Crystal & System & Method & Remark & Ir 4f7/2 core-level binding energy relative to EF (calibrated against one experimental peak) [eV] & Ir 4f7/2 CLS relative to the substrate component [eV] \\
\hline
(2×2)-O_fcc/Ir(111) at θ_O = 0.25 & surface Ir atom (bonded to 9 Ir, and to Ti and I of the adsorbate; 1.2 Å below the adsorbate-free surface's top heavy atom; one of 2 alike) beside intact adsorbed TiI4, surface coverage 0.98 nm⁻² & RPBE ΔSCF on r2SCAN+rVV10 geometries & its lab check passed, but had no case like this; at best metastable, as a reacted form is lower; a bond of the surface opens & 60.41 & -0.40 \\